Sc4Zr9S24 (C2/m), (001) surface | r2SCAN+rVV10 (remark: may be polar) | surface energy: 0.38 J/m²
AsCsSc$_2$Te$_3$Th (R3m, rhombohedral), (0001) surface | DFT-r2SCAN | surface energy: 0.35 J/m²
CsNb$_3$O$_6$ (Cm, monoclinic), (001) surface | r2SCAN+rVV10 | surface energy: 0.41 J/m²
InSbSe (P3m1, trigonal), (01$\bar{1}$5) surface | r2SCAN+rVV10 (remark: may be polar) | surface energy: 0.57 J/m²
NaSrScMoO6 (Pc), (112) surface | DFT-r2SCAN | surface energy: 1.23 J/m²
Co$_2$Ir$_3$ (C2/m, monoclinic), (101) surface | DFT-r2SCAN | surface energy: 2.66 J/m²
Bi$_2$Cs$_4$O$_5$ (P2$_1$/m, monoclinic), (11$\bar{1}$) surface | r2SCAN+rVV10 | surface energy: 0.23 J/m²
MgO$_4$Tl$_2$ (Fd$\bar{3}$m, cubic), (310) surface | DFT-r2SCAN | surface energy: 0.88 J/m²